DFT results

Formula	Symmetry	Theory	Calculated bandgap [eV]
HfTa5Nb4	No. 123	r2SCAN meta-GGA	0.0
BaAg2SbTe4	I222	r2SCAN+rVV10	0.0